Simulation summary

Within r²SCAN, a (100) slab of orthorhombic inverse perovskite Sr$_3$SiO (7.1 Å film) is found to have a surface formation energy of 0.6 J/m2.
The (100) surface of YAu [Cmcm] (7.4 Å film) was studied in TM (remark: doubtful: it includes the strain energy of another functional's geometry), where its surface formation energy equals 1.4 J/m2.
Within GGA-PBEsol, a (110) slab of tetragonal CoCu$_8$ [I4/mmm] (10.6 Å film) is found to have a surface formation energy of 1.8 J/m2.
Within vdW-DF, a (110) slab of tetragonal V$_4$W$_5$ [I4/mmm] (13.0 Å film) (remark: doubtful: it includes the strain energy of another functional's geometry) is found to have a surface formation energy of 2.8 J/m2.
Within HSE06, a (010) slab of monoclinic BaAsF [C2/m] (4.5 Å film) (remark: doubtful: it includes the strain energy of another functional's geometry) is found to have a surface formation energy of 0.3 J/m2.
A (100) slab of monoclinic Ba$_3$Pd$_7$In$_2$ [C2/m] (4.7 Å film) was studied in r²SCAN, where its surface formation energy equals 0.8 J/m2.
A (010) slab of monoclinic Y$_2$LuScO$_6$ [P2$_1$/c] (10.9 Å film) was studied in HISS (remark: doubtful: it includes the strain energy of another functional's geometry), where its surface formation energy equals 1.5 J/m2.
The (010) surface of MgCdSSe [Pmc21] (7.2 Å film) was studied in r²SCAN, where its surface formation energy equals 0.4 J/m2.
Within PET-MAD-S 1.6 (machine-learned potential), a (11$\bar{2}$0) slab of hexagonal BaPdAs [P$\bar{6}$m2] (6.5 Å film) is found to have a surface formation energy of 0.8 J/m2.
Within GGA-PBEsol, the (100) surface of Mg2ZnS2Se [Cmc21] (17.9 Å film) is found to have a surface formation energy of 0.6 J/m2.
Within r²SCAN, the (100) surface of CeCoGe3 [I4mm] (4.3 Å film) is found to have a surface formation energy of 1.1 J/m2.
Within mBEEF, a (110) slab of tetragonal RbAuC$_2$ [P4/mmm] (9.5 Å film) (remark: doubtful: it includes the strain energy of another functional's geometry) is found to have a surface formation energy of 0.2 J/m2.
Within HSE06, a (001) slab of monoclinic Nb$_2$V$_2$C$_3$ [C2/m] (14.9 Å film) (remark: doubtful: it includes the strain energy of another functional's geometry) is found to have a surface formation energy of 2.4 J/m2.
Within GGA-PBEsol, a (001) slab of perovskite manganese titanate (10.2 Å film) (remark: not the ground state) is found to have a surface formation energy of 1.0 J/m2.
A (100) slab of orthorhombic silver antimony sulfide [Pnma] (12.3 Å film) was studied in GGA-PBEsol, where its surface formation energy equals 0.4 J/m2.
Within optB88-vdW, a (010) slab of monoclinic Ga$_5$AlP$_4$As$_2$ [Cm] (11.7 Å film) (remark: doubtful: it includes the strain energy of another functional's geometry) is found to have a surface formation energy of 0.8 J/m2.
Within rev-vdW-DF2, a (10$\bar{1}$0) slab of hexagonal Sc$_3$Ru$_2$IrAl$_3$ [P$\bar{6}$2m] (17.6 Å film) (remark: doubtful: it includes the strain energy of another functional's geometry) is found to have a surface formation energy of 1.8 J/m2.
Within LDA, a (101) slab of tetragonal PdIn$_4$ [P4/nbm] (6.4 Å film) (remark: doubtful: it includes the strain energy of another functional's geometry) is found to have a surface formation energy of 0.8 J/m2.
A (010) slab of orthorhombic IrCoNiAl$_3$ [Amm2] (4.1 Å film) was studied in SevenNet-l3i5 (machine-learned potential), where its surface formation energy equals 1.6 J/m2.
Within LDA, the (100) surface of WPtCu [P4/nmm] (4.1 Å film) (remark: doubtful: it includes the strain energy of another functional's geometry) is found to have a surface formation energy of 2.9 J/m2.
A (010) slab of monoclinic TiV$_4$Cr [C2/m] (4.1 Å film) was studied in r²SCAN, where its surface formation energy equals 2.5 J/m2.
Within PET-OMAD-S (machine-learned potential), a (001) slab of monoclinic Ru$_2$Si [C2/m] (21.7 Å film) is found to have a surface formation energy of 2.5 J/m2.
A (100) slab of orthorhombic ZrRh$_2$ [Pnma] (11.1 Å film) was studied in GGA-PBEsol, where its surface formation energy equals 2.3 J/m2.
A (110) slab of tetragonal Ti$_2$MnIn [P4/mmm] (6.4 Å film) was studied in WC (remark: doubtful: it includes the strain energy of another functional's geometry), where its surface formation energy equals 2.0 J/m2.